Calculated properties

Calculations on AlCu$_{4}$Ni$_{2}$ [R3m] with PET-OMat-S (machine-learned potential) yield a volume of 11.9 Å³ per atom. With vdW-DF-cx, we obtain for FeNaP [P4/nmm] (at 4.5 GPa) a volume of 14.9 Å³ per atom. With PBEsol, we obtain for HgPb$_{4}$Te$_{5}$ [I4/mmm] (+2% (001) biaxial strain) a volume of 33.4 Å³ per atom. Calculations on AlIn$_{5}$P$_{5}$Sb [P3m1] with GFN1-xTB (tight binding) yield a volume of 26.5 Å³ per atom.